Computed values

At the HSE06 level, Pb2IrBiO6 (R-3, rhombohedral) (remark: doubtful: a missing or small moment may come from starting with too little spin, or none) shows a N(E) within ~0.2 eV of EF of 0.362 states/eV per atom.
According to r2SCAN, YRu3Si2 (P6/mmm, hexagonal) (-2% biaxial strain parallel to (10-10)) (remark: doubtful) has a N(E) within ~0.2 eV of EF of 0.803 states/eV per atom.